Calculated properties

r2SCAN predicts that the (010) surface of CdZnO2 (space group Cm) (5.1 Å film) has a specific surface energy of 1.0 J m-2. LDA gives the Ta2AsP (010) surface (space group Imm2, orthorhombic) (slab thickness = 8.4 Å) a specific surface energy of 3.0 J m-2. r2SCAN gives the ZrTiN2 (11-20) surface (space group R-3m, rhombohedral) (slab thickness = 9.3 Å) a specific surface energy of 2.7 J m-2. PBE gives the NbBSi2 (11-20) surface (space group R3m, rhombohedral) (slab thickness = 6.2 Å) (remark: doubtful: it includes the strain energy of another functional's geometry) a specific surface energy of 1.2 J m-2.